Calculated properties

Within r2SCAN+rVV10, wurtzite AlN with Fe on 16.7% of the cation sites (stress-free, one quasi-random Al40Fe8N48 cell) (remark: this method missed its lab check; an electronic state is unsure) is found to have an optical dielectric constant normal to the c-axis of 4.92 and an electronic dielectric constant along [0001] of 5.20. Within RPBE//rev-vdW-DF2, SiCl2F(ads) → SiCl2(ads) + F(ads) on NiSi(010) (Ni/Si termination, b < a < c) (remark: not checked against measurements) is found to have a ΔE_rxn (species adsorbed separately) of -0.60 eV. [Cu(C7H6N2)(OH)] in aqueous solution (linear, singlet, ligand bound by 1 ring N, protonated at ring N; ligand, in any protonation state: benzimidazole) was studied in B3LYP-D4/C-PCM with no outer waters, where its highest harmonic vibrational frequency equals 3799 cm-1. Within optB88-vdW//rev-vdW-DF2, the reaction CH3OH* + I* → CH3O* + HI* on Mo(110) (remark: the same calculation in rev-vdW-DF2 missed its lab check) is found to have an ETS − EIS, with the reactants adsorbed separately as the initial state of 1.24 eV. Within ωB97X-D3(BJ), the transition state of the gas-phase silylation Ir(acac)(CO)2 + SiH4 → Ir(SiH3)(CO)2 + Hacac (singlet path, step 2 of 2; Hacac: acetylacetone (enol), acac: acetylacetonate) is found to have an unsigned imaginary frequency νi of 701 cm-1, a r_Ir–H (extra reactant–reactant bond) of 1.72 Å, a MBO(Ir–H) for the additional bond between reactants 1 and 2 of 0.42 and a sum of Hirshfeld charges on the atoms of the first reactant of 0.00 e. Within r2SCAN+rVV10, one H2O molecule in a-AlN (remark: not checked against measurements; a learned potential made the glass; for the intact gas, which may also react with the glass) is found to have an insertion energy at the most favorable site (from the gas phase, negative when bound, median across 5 cells) of 0.69 eV and a median solution energy over 5 cells with zero-point correction (most favourable site in each, relative to the free gas, negative if bound) of 0.76 eV. Within ωB97M-V//ωB97X-D3(BJ) (ωB97X-V for some structures), the gas-phase abstraction Ni(tmeda)Cl2 + SiH3 → Ni(tmeda)Cl + SiH3Cl (tmeda: tetramethylethylenediamine) (remark: this method missed its lab check on activation energies) is found to have an enthalpy of the doublet transition state relative to the separated reactants at 298 K of -107.5 kJ/mol. Within r2SCAN ΔSCF on r2SCAN+rVV10 geometries, a surface Ir atom (bonded to 9 Ir, and to S of the adsorbate; 0.1 Å above the adsorbate-free surface's top heavy atom; one of 3 alike) beside adsorbed atomic S on bare Ir(111) surface (surface coverage 0.98 nm⁻²) is found to have an Ir 4f7/2 core-level binding energy (CLBE, Fermi-level reference, aligned to one measured peak) of 60.56 eV, an Ir 4f7/2 relative binding energy (substrate line set to zero) of -0.25 eV, a ΔBE_initial(Ir 4f7/2) vs. substrate peak of -0.33 eV and a relaxation contribution to the Ir 4f7/2 chemical shift with respect to the substrate peak of 0.08 eV. Within LAK on r2SCAN geometries, an O atom (bonded to 1 In and 2 Ga; 3.14 Å from the defect) at an O vacancy (charge +2; the missing O was bonded to 3 In and 1 Ga; nearest metals In at 2.2 Å, Ga at 2.4 Å, In at 2.4 Å, In at 2.6 Å and Ga at 3.4 Å) in amorphous InGaZnO4 (remark: such values missed their lab check; a learned potential made the glass) is found to have a ¹⁷O quadrupolar coupling constant C_Q of 3.47 MHz. the reaction Al(Me-amd)* → Al* + Me-amd* on Ni(111) (Me-amd: N,N'-dimethylacetamidinate) was studied in RPBE//rev-vdW-DF2 (remark: this method puts whole depositions too far uphill), where its ΔE_rxn (species adsorbed separately) equals 1.75 eV. B33 ZrNi (after r2SCAN structural relaxation, unit cell with a < c < b) was studied in HSE (remark: the lattice has imaginary phonons at 295 K in one or more functionals), where its areal ballistic conductance for transport normal to the (001) plane equals 0.377 ×10¹⁵ S/m², its areal ballistic conductance for transport normal to the (100) plane equals 0.518 ×10¹⁵ S/m², its areal ballistic conductance for transport normal to the (010) plane equals 0.416 ×10¹⁵ S/m², its areal ballistic conductance for transport normal to the (110) plane equals 0.513 ×10¹⁵ S/m², its areal ballistic conductance for transport normal to the (101) plane equals 0.489 ×10¹⁵ S/m² and its areal ballistic conductance for transport normal to the (011) plane equals 0.386 ×10¹⁵ S/m². Within rev-vdW-DF2, Pt(CO) adsorbed on Si-terminated PtSi(011) (axes b < a < c) is found to have a shortest adsorbate-to-substrate Pt–Si bond distance of 2.33 Å, a d_min(Pt_ads-Pt_surf) of 2.76 Å, an intra-adsorbate Pt–C bond length of 1.88 Å and an intra-adsorbate C–O bond length of 1.15 Å.